First-principles data

Ti-Ni-Ag-Al compound TiNiAgAl in F4̄3m, external pressure of 8 GPa / HSE06 / theoretical E_gap: 0.00 eV
Ta-Al compound Ta₃Al₅ in Pmmm / HSE06 / theoretical E_gap: 0.00 eV
Be-Zn compound Be₂Zn in Fd3̄m / HISS+SOC / theoretical E_gap: 0.00 eV
Hg₂SiTe₄ in I4̄2m / DSH / theoretical E_gap: 1.53 eV
cubic diamond (carbon), [110], [001] shear strain component = +4.5% / PBEsol / theoretical E_gap: 3.81 eV; vs measured: unstrained C (diamond, Fd-3m): band gap 5.48 eV (CVD)
HgPbSe in P3m1 / LDA (VWN) / theoretical E_gap: 0.00 eV
B2 CoAl in Pm-3m, +2% biaxial strain in the (111) plane / HSE06 / theoretical E_gap: 0.00 eV; vs measured: unstrained CoAl (Pm-3m): band gap 0 eV (metallic, no gap)
K₂NaTiOF₅ in I4mm / AM05 / theoretical E_gap: 4.14 eV